Compound & Space group & Functional & Result \\
\hline
Ge$_3$MoO$_6$ & R$\bar{3}$ & r2SCAN+U & theoretical density 4.41 g cm⁻³; energy relative to competing phases 72 meV per atom \\
Mn$_3$Fe$_8$O$_{16}$ & Ama2 & r2SCAN+U & shear elastic modulus 64 GPa; E-modulus 170 GPa \\
ordered Sn$_{0.7}$Ge$_{0.3}$ & P$\bar{1}$ & r2SCAN & computed bandgap energy 0.0 eV \\
TiSiTe$_3$ & P$\bar{1}$ & r2SCAN & theoretical density 5.06 g cm⁻³; energy relative to competing phases 31 meV per atom; cohesive energy of the solid 3.74 eV per atom \\
Ag2OF & Pmma & r2SCAN & theoretical density 7.08 g cm⁻³; energy relative to competing phases 44 meV per atom; cohesive energy of the solid 2.98 eV per atom; DOS at the Fermi level 0.27 per eV per atom \\
CaCu$_3$SnTc$_3$O$_{12}$ & Pmmn & r2SCAN+U, by a search for non-collinear orders & total magnetic moment allowing for noncollinear order 1.02 μB per formula unit \\
RhMo$_2$Te$_4$ & P$\bar{1}$ & r2SCAN+rVV10 & theoretical density 7.59 g cm⁻³; energy relative to competing phases 16 meV per atom; cohesive energy of the solid 4.31 eV per atom; DOS at the Fermi level 0.50 per eV per atom \\
TiSO$_4$ & P1 & r2SCAN+U+rVV10 & theoretical density 2.64 g cm⁻³; energy relative to competing phases 86 meV per atom \\
CoB2O4 & Cc & r2SCAN+U & mean atomic volume 8 A^3/atom \\
Mn2FeAl2 & I4/mmm & r2SCAN & mean atomic volume 13 A^3/atom \\
Ta2NiO4Se2 & Pmm2 & r2SCAN+rVV10 & net magnetic moment μ 0.0 μB per atom \\
Fe$_4$W$_2$O$_9$ & C2/c & r2SCAN+U & net magnetic moment μ 0.0 μB per atom \\